amorphous Al2O3 with 7.2×10¹⁴ OH/cm², reaction O-H* + HfCp2Me2 → O-Hf(C5H5)Me2* + CpH (HfCp2Me2 = bis(cyclopentadienyl)dimethylhafnium), A = 1.11 nm² per cell / optB88-vdW//r2SCAN+rVV10 (remark: r2SCAN+rVV10 missed its lab check on barriers; a lower path may exist; one patch of a glass that a learned potential made; the slab has a lower form) / TS energy relative to separated reactants -0.41 eV
rutile SnO2 (space group P42/mnm), F on O's site next to a vacancy of Sn, charge -2, spin 1/2, about C1 symmetry, nucleus: Sn with 6 O at 2.03 to 2.07 Å, 3.95 Å from the atom with the most spin / hybrid DFT (HSE06) / local spin population from Voronoi analysis 0.000 electrons
Ta vacancy in a stack of amorphous HfO2 between TaN(001) electrodes with 4.8 more O per nm², electrode surface layer at interface 1, local coordination 5×N + 1×O, areal concentration 8.0×10¹³ cm⁻² / LAK (remark: one site in one model; includes a wider rearrangement of the stack; not checked against measurements) / formation energy at the electrode's Fermi level (against bcc Ta) -1.71 eV
gaseous MgH(iPr), name: hydrido(isopropyl)magnesium / ωB97X-D3(BJ) / r(Mg-H) (center to ligand) 1.709 Å / r(Mg-C) (center to ligand) 2.103 Å / angle subtended at Mg by C and H 179 °
the C54 TiSi2(001) / 4 atomic planes of bcc Mo(110) / C54 TiSi2(001) junction, listed from the bottom up, matched at 4:11:4 surface cells, strained by up to 2.6%, each crystal's close-packed rows turned from the last one's by 13° then 13°, with a the shortest axis and c the longest / DFT (r2SCAN) (remark: this method missed its lab check; an idealized interface) / ideal work of adhesion between the molybdenum layer and the TiSi2 above it 4.10 J m-2
β-silicon nitride, C(Si), defect charge -2, C relaxes away from the ideal site / DFT (PBEsol) / shortest C–N distance among the neighbors of C and of its initial site 1.50 Å / C–N stretching force constant for the nearest N among the neighbors of C and of its initial site 10.7 eV/Å² / 2nd shortest C–N distance, counting neighbors of C and of its unrelaxed position 1.50 Å / spring constant for stretching between carbon and the 2nd closest nitrogen atom adjacent to it or to its initial position 10.1 eV/Å² / C–N distance for the 3rd nearest N atom among the neighbors of C and of its initial site 1.51 Å / C–N bond-stretching force constant (3rd closest N atom among the neighbours of C and of its original site) 7.9 eV/Å²
[Hf(C2H6O7P2)(H2O)6]²⁺(aq), square antiprismatic, singlet, ligand bound by 2 phosphoryl O, protonated at alcohol O and phosphoryl O ×2; ligand, in any protonation state: 1-hydroxyethane-1,1-diphosphonate / B3LYP-D4/C-PCM with no outer waters / shortest bond length from Hf to the ligand's phosphoryl O 2.086 Å / longest bond length from Hf to the ligand's phosphoryl O 2.109 Å / r_min(Hf–O_water) 2.245 Å / longest Hf–water bond distance 2.290 Å
Ge(100)-(2×1), with one H on each dimer atom, Ge2H6 adsorbed, 1.28 nm² cell, gas at 10 Pa / transition-state theory on HSE06-D3(BJ)//r2SCAN+rVV10 (remark: not checked against measurements) / log10 of the equilibrium site occupancy (fraction of sites) by the intact molecule at 250 °C, neglecting reactions -7.0
CdLaPd (space group P-62m, no. 189), r2SCAN-optimized geometry / r2SCAN + SOC + Boltzmann transport with a constant relaxation time (remark: the same calculation in r2SCAN missed its lab check on Hall coefficients for a constant mean free path) / 295 K ordinary Hall coeff. (low field, B along a, − for electrons, + for holes) -3.72 ×10⁻¹⁰ m³/C / low-field ordinary Hall coefficient RH at 295 K for B ∥ c -1.08 ×10⁻¹⁰ m³/C / 295 K ordinary Hall coeff. (low field, avg. over directions, − for electrons, + for holes) -2.84 ×10⁻¹⁰ m³/C
C + Cl system (two neutral atoms in free space), lowest electronic state located, positive if the negative end points away from Cl / scalar-relativistic r2SCAN / net electric dipole at a pair distance of 0.35 Å -4.10 D / net electric dipole at a pair distance of 0.4 Å -3.99 D / net electric dipole at a pair distance of 0.45 Å -3.88 D / net electric dipole at a pair distance of 0.5 Å -3.79 D / net electric dipole at a pair distance of 0.6 Å -0.44 D / net electric dipole at a pair distance of 0.7 Å -1.44 D
Ir(C2H4)2* → Ir(C2H4)* + C2H4* on Al/Ir-terminated IrAl(110) / optB88-vdW//rev-vdW-DF2 (remark: the same calculation in rev-vdW-DF2 missed its lab check) / activation energy from the adsorbed reactant 0.75 eV
rutile-phase TiO2 doped substitutionally with 1 Al in place of Ti and interstitially with 1 H per 8 formula units, (110) film with in-plane lattice fixed to RuO2, most favorable arrangement found, P1 symmetry, a ≤ b in the ideal rutile frame / DFT (LDA) (remark: not checked against measurements; the cell is polar, so this may be a frozen ferroelectric's response; undoped rutile TiO2 comes out much too soft; includes local shifts around the defects) / P_ion (formal charges) 21.6 μC/cm²
a 6-atom W cluster on monolayer MoSe2, lowest form found, unreacted with the surface / HSE06+D3(BJ)//r2SCAN+rVV10 (remark: the same calculation in r2SCAN+rVV10 missed its lab check; rests on an intact structure that is metastable against reacting with the surface) / energy gain per atom on clustering of isolated adatoms (positive if clustering is favourable) 3.11 eV / dissociation energy into adsorbed 4-atom and 2-atom clusters 6.20 eV
titanium aluminide (space group P4/mmm, no. 123), carbon trapped by the aluminum vacancy, 4 Ti and 1 Al around C, counting Al vacancy formation relative to pure Al, C supplied by CH4 with loss of H2 / r2SCAN+rVV10 on rescaled r2SCAN geometries (remark: not checked against measurements; run without spin, though r2SCAN would give the crystal moments) / energy of solution ΔE_sol (ZPE not included) 3.38 eV / solution energy including r2SCAN zero-point energy 2.83 eV
In-Zn-O in the amorphous phase (In:Zn at. ratio 1:5), H atom (neighbours Zn at 1.63 Å (which has 3 O), Zn at 1.72 Å (3 O); nearest O at 2.42 and 2.96 Å) at an O vacancy holding one H (charge +1; as H on metal; the missing O was bonded to 4 Zn; nearest metals Zn at 1.9 Å, Zn at 2.0 Å, Zn at 2.0 Å, Zn at 2.8 Å and Zn at 3.1 Å) / HSE06 on r2SCAN geometries (remark: such values missed their lab check, which had only other elements; a learned potential made the glass) / nuclear quadrupole coupling constant C_Q of ²H 0.056 MHz / η (EFG) 0.65
gaseous SeI4, name: selenium tetraiodide / ωB97M-V//ωB97X-D3(BJ) / I 5p contribution to the orbital occupied by the extra electron in the rearranged anion 97 % / root-mean-square radius of the orbital occupied by the excess electron in the rearranged anion 2.3 Å
polar orthorhombic (Pca21) ZrO2 with Co on 6.25% of the cation sites and compensating vacancies on 3.12% of the O sites, stress-free cell, one SQS of composition Zr30Co2O62, uniform +P to -P reversal, polar ↔ spacer layers / r2SCAN+rVV10 (remark: this method missed its lab check; real films switch at far lower fields) / intrinsic coercive field from max. dE/dP along the path, forward switching 9.2 MV/cm / intrinsic coercive field from the maximum slope of the switching path, backward 3.9 MV/cm
gaseous NsBu2, name: di-sec-butylaminyl radical / B2GP-PLYP-D3(BJ)//ωB97X-D3(BJ) / electron affinity E(optimized neutral) − E(optimized anion) 0.82 eV
InP (space group F-43m), ordered alloy with C on 1 of 8 P sites, neutral In8P7C cell of symmetry F-43m, in tension along [111], other stresses relaxed / DFT (r2SCAN) / transverse strain ε_[1-10] under an applied tensile strain of 15% -2.5 % / transverse strain ε_[1-10] under an applied tensile strain of 16.2% -2.4 % / transverse strain ε_[1-10] under an applied tensile strain of 17.5% -2.3 %
CoSi2 (space group Fm-3m), Ta on Co's site / optB86b-vdW on r2SCAN geometries (remark: not checked against measurements) / heat of solution of tantalum (references: bulk Ta and bulk Co) 3.01 eV
OH-terminated m-ZrO2(-111) (4.5 bridging OH nm⁻²), surface Zr atom (bonded to 6 O, and to F of the adsorbate; 1.5 Å below the adsorbate-free surface's top heavy atom; one of 2 alike) beside reacted ClF3 (split into ClF (on O) and 2 × F (on Zr)), adsorbate coverage of 0.75 per nm² / PBEsol ΔSCF on r2SCAN+rVV10 geometries (remark: its lab check passed, but had no case like this; other products may be lower; less sure for a transition metal in a compound) / XPS chemical shift of Zr 3d5/2 from the substrate component 0.13 eV
H-terminated Al0.25Ga0.75N(000-1), reaction Mg(C5H5)2(g) + H* → MgC5H5* + C5H6(g) (exchange with a surface group; the molecule's C atom bonds to the surface group's H atom, and the rest of the molecule stays on the surface) at a surface N atom, H-covered to 0.75 monolayer, 1.04 nm² periodic surface cell / HSE06-D3(BJ)//r2SCAN+rVV10 (remark: not checked against measurements; crowded by its periodic images; includes a rearrangement after desorption; one random arrangement of the alloy) / ΔE‡_overall, largest rise from any state to a subsequent one, desorption step included 1.53 eV
gas-phase reaction cyclo[CH2CH2CH2CH2CH2CH2] → cyclo[CH2CH2CH2CH2CHCH] + H2 / r2SCAN+rVV10//ωB97M-V (remark: the same calculation in ωB97M-V missed its lab check on main-group barriers) / ΔH‡(298 K), single step 481.9 kJ/mol
reaction Fe(CO)(NO)2(g) → Fe(CO)(NO)(g) + NO(g) / r2SCAN-D4//ωB97X-D3(BJ) (remark: not checked against measurements) / D_0 2.55 eV
the gas-phase ion-pair formation e⁻ + ReCl3 → ReCl2⁺ + Cl⁻ + e⁻ / CCSD(T)//ωB97X-D3(BJ) (remark: not checked against measurements) / 0 K thermochemical threshold energy 8.60 eV
near-interface oxygen vacancy in a-HfO2/a-In2O3, 2.0 Å into the a-HfO2 from interface 1 / hybrid DFT (HSE06) (remark: one site in one model; shallow levels aren't counted; a lower structure may be missing) / stable charge state across the a-In2O3 band gap 2 e
reaction [Cu(NH3)5]²⁺ + NH3 ⇌ [Cu(NH3)6]²⁺ in aqueous solution / ωB97M-V/SMD//B3LYP-D4 with no outer waters (remark: this method missed its lab check; the method's mean absolute error on like measurements is 8.1 log units) / log10 of the stability constant at 25 °C -1.9 / standard free energy of reaction (ΔG°_r, 25 °C) 11.1 kJ/mol
coherent rutile TiO2/HfO2 multilayer with periodic (110) stacking, 3 and 1 cation planes in turn, stress-free, space group Pm, the ideal rutile cell's axes a ≤ b, single domain at 0 K and fixed strain / DFT (PBEsol) (remark: the same calculation in r2SCAN+rVV10 missed its lab check; the rutile cell can't hold a distortion that may lower it; the cell is polar, so this may be a frozen ferroelectric's response; undoped rutile TiO2 comes out much too soft) / mean out-of-plane relative permittivity over a field sweep of ±1 MV cm⁻¹ 89.2 / induced polarization perpendicular to the layers at E = 1 MV/cm 7.81 μC/cm² / volumetric energy density on charging to 1 MV cm⁻¹ perpendicular to the layer planes 3.85 J/cm³
wurtzite ZnO doped with Sc (4.17% of cation sites), charge-compensated by cation vacancies (2.08% of cation sites), zero stress, one Zn45Sc2O48 SQS supercell, best unconstrained minimum-energy path found for switching 48 f.u. / HSE06 on r2SCAN+rVV10 geometries (remark: not checked against measurements) / transition-state energy for polarization switching, relative to the initial polar state 40.5 meV per formula unit
SiClN(CH3)2* dissociation to N(CH3)2* + SiCl* on Mo3Si(110)-Si / harmonic transition-state theory on optB88-vdW//rev-vdW-DF2 (remark: the same calculation in rev-vdW-DF2 missed its lab check on barriers) / log10 kf(200 °C) in s⁻¹ 5.4 / log10 kf(300 °C) in s⁻¹ 6.8 / log10 kf(400 °C) in s⁻¹ 7.7 / log10 of the site-normalized backward rate constant in s⁻¹ at unit coverages, 300 °C 9.3
reaction CH2CHC(O)CHCCC* + O* → CH2CC(O)CHCCC* + OH* on the Ir(211) surface / optB88-vdW//rev-vdW-DF2 (remark: the same calculation in rev-vdW-DF2 missed its lab check; the barrier may be far too high, as the path may not begin at the reactant's lowest pose) / transition-state energy relative to the separately adsorbed reactants 2.29 eV
Rb + Pt system (two neutral atoms in free space), energetically lowest electronic state obtained / scalar-relativistic r2SCAN / energy of the HOMO with the atoms 0.35 Å apart -3.34 eV / energy of the HOMO with the atoms 0.4 Å apart -3.70 eV / energy of the HOMO with the atoms 0.45 Å apart -2.46 eV / energy of the HOMO with the atoms 0.5 Å apart -2.07 eV / energy of the HOMO with the atoms 0.6 Å apart -2.64 eV / energy of the HOMO with the atoms 0.7 Å apart -2.36 eV